First-principles data

## WC-type hafnium monosulfide in P-6m2, No. 187
PBEsol results
bulk modulus: 168 GPa

## manganese monosulfide in Fm-3m, No. 225
r²SCAN results
remark: not the ground state
bulk modulus: 75 GPa
expt.: bulk modulus 72 GPa (alabandite, powder, isothermal, static compression)

## K₄HI₃ in P4/mmm, No. 123
PBEsol results
bulk modulus: 12 GPa

## In5P3As2 in I-4m2
SevenNet-0 (machine-learned potential) results
bulk modulus: 53 GPa

## LiNbF3 in P63/mmc
PBEsol results
bulk modulus: 52 GPa

## wurtzite gallium mononitride, lattice parameters set to AlN values
MACE-MPA-0 (machine-learned potential) results
bulk modulus: 226 GPa
expt.: unstrained GaN (hexagonal, P63mc): bulk modulus 188 GPa

## ordered Sn₀.₅Ge₀.₅Se₀.₇₅Te₀.₂₅ in P4/mmm, No. 123
LDA results
bulk modulus: 61 GPa

## Cu₂ScGaO₄ in P-3m1, No. 164
PBEsol results
remark: doubtful
bulk modulus: 154 GPa

## potassium metaantimonate in R-3, No. 148
PET-OMAD-S (machine-learned potential) results
bulk modulus: 68 GPa

## ordered Si₀.₅Sn₀.₅ in P6₃mc, No. 186
SevenNet-l3i5 (machine-learned potential) results
bulk modulus: 50 GPa

## ordered HgS₀.₂₅Se₀.₅Te₀.₂₅ in P3m1, No. 156
PBE results
bulk modulus: 41 GPa

## CdI2-type magnesium diiodide in P-3m1, No. 164
PET-OMat-S+D3(BJ) (machine-learned potential) results
bulk modulus: 18 GPa

## CoNi2TeO6 in R3
PET-OMat-S (machine-learned potential) results
bulk modulus: 154 GPa

## FeCoNi2B4 in Pm
SevenNet-l3i5 (machine-learned potential) results
bulk modulus: 263 GPa

## Hg₆SeS₂Te₃ in P31m, No. 157
PET-OMat-S (machine-learned potential) results
bulk modulus: 39 GPa

## MgO in Fm-3m
PBE results
bulk modulus: 152 GPa
expt.: bulk modulus 159.9 GPa (periclase, single crystal, 298 K, isothermal, ultrasonic interferometry)

## L12 NbRu₃
r2SCAN+rVV10 results
bulk modulus: 295 GPa

## ordered Ta₀.₅Nb₀.₅Mo in Imm2, No. 44
PET-OMat-S (machine-learned potential) results
bulk modulus: 218 GPa

## bcc elemental barium
PBE results
bulk modulus: 9 GPa
expt.: bulk modulus 9.6 GPa (bcc)

## wurtzite indium monoantimonide
revPBE+D3(BJ) results
bulk modulus: 44 GPa
expt.: InSb (F-43m): bulk modulus 46.2 GPa

## diamond-cubic germanium in Fd-3m, No. 227
PBE results
bulk modulus: 60 GPa
expt.: bulk modulus 75 GPa (diamond, 300 K)

## In3Sc2N5 in R-3m
PET-OMAD-S+D3(BJ) (machine-learned potential) results
bulk modulus: 192 GPa

## ordered InP₀.₅As₀.₅ in Pmn2₁, No. 31
PBEsol results
bulk modulus: 60 GPa

## HfWSiGe in Pmmm
MACE-MPA-0 (machine-learned potential) results
bulk modulus: 183 GPa